- amorphous form of InGaZnO$_{4}$, O atom (bonded to 1 In, 1 Ga and 1 Zn; 2.87 Å from the defect) at an O vacancy (charge 0; the missing O was bonded to 1 Ga and 2 Zn; nearest metals Ga at 1.5 Å, Zn at 1.5 Å, Zn at 2.2 Å, Ga at 3.2 Å and Ga at 3.6 Å): LAK on r²SCAN geometries (remark: such values missed their lab check; a learned potential made the glass) C_Q(¹⁷O) 4.74 MHz
- amorphous indium gallium oxide with an atomic In:Ga ratio of 3:1, O atom (bonded to 1 In and 2 Ga at 1.79 to 2.11 Å), melt-quench model no. 3, without defects: r²SCAN with semicore states (remark: such values missed their lab check; a learned potential made the glass) C_Q(¹⁷O) 5.04 MHz
- In-Ga-Zn oxide (amorphous, 1:1:4 metal atomic ratio), O atom (bonded to 1 In and 3 Zn; 2.84 Å from the defect) at interstitial H (charge +1; as a hydroxyl; nearest metals Zn at 2.5 Å, Zn at 2.5 Å, In at 2.6 Å, Zn at 2.7 Å and In at 2.7 Å): LAK on r²SCAN geometries (remark: such values missed their lab check; a learned potential made the glass; includes a lasting rearrangement of the glass; the sign means little, as η is near 1) C_Q(¹⁷O) -2.73 MHz
- amorphous In-Ga-Zn oxide (In:Ga:Zn = 1:2:1), O atom (bonded to 2 In, 1 Ga and 1 Zn; 2.81 Å from the defect) at an O vacancy (charge 0; the missing O was bonded to 3 Ga; nearest metals Ga at 1.5 Å, Ga at 1.7 Å, Ga at 2.6 Å, Ga at 3.4 Å and Zn at 3.4 Å): LAK on r²SCAN geometries (remark: such values missed their lab check; a learned potential made the glass; the sign means little, as η is near 1) C_Q(¹⁷O) -3.13 MHz
- In-Ga-Zn oxide (amorphous, 1:1:2 metal atomic ratio), O atom (neighbours Zn at 1.95 Å (which has 4 O), Zn at 2.02 Å (4 O), In at 2.10 Å (6 O), In at 2.19 Å (4 O); 3.03 Å from the defect) at interstitial H (charge -1; as H on metal; nearest metals Zn at 1.7 Å, In at 1.9 Å, Zn at 2.7 Å, Ga at 2.9 Å and Zn at 3.4 Å): HSE06 on r²SCAN geometries (remark: such values missed their lab check; a learned potential made the glass; usually not the lowest form at this charge; includes a lasting rearrangement of the glass) C_Q(¹⁷O) 2.43 MHz, EFG asymmetry parameter η 0.71